DFT-HSE06 run on monoclinic Ca2ScAsO6 (C2/m, #12) finished: calculated bandgap energy = 5.12 eV
DFT-HSE06 run on orthorhombic Ru2P (Pnma, #62) finished: calculated bandgap energy = 0.00 eV
DFT-HSE06 run on TlCdF3 (Pm-3m) finished: calculated bandgap energy = 5.45 eV
DD-RSH-CAM with spin-orbit coupling run on tetragonal CsNa2BAs2 (I4/mmm, #139) finished: calculated bandgap energy = 2.92 eV
DFT-HSE06 run on tetragonal NaCu2VO4 (I-42m, #121) finished: calculated bandgap energy = 2.18 eV
DFT-HSE06 run on monoclinic Na3LuTiO5 (C2, #5) finished: calculated bandgap energy = 4.95 eV
DFT-HSE06 run on rhombohedral ZrP2O7 (R-3, #148) finished: calculated bandgap energy = 6.58 eV
DFT-HSE06 run on tetragonal SnTe2 (I4/mcm, #140) finished: calculated bandgap energy = 0.00 eV
HSE06+D3 run on hexagonal SbPoCl (P6_3mc, #186) finished: calculated bandgap energy = 0.61 eV
G0W0 with spin-orbit coupling run on BaMgBiH (P3m1) finished: calculated bandgap energy = 1.94 eV
DFT-r2SCAN run on rhombohedral KSn2As2 (R-3m, #166) finished: calculated bandgap energy = 0.00 eV
DFT-HSE06 run on cubic Cs2KIrBr6 (Fm-3m, #225) finished: calculated bandgap energy = 3.01 eV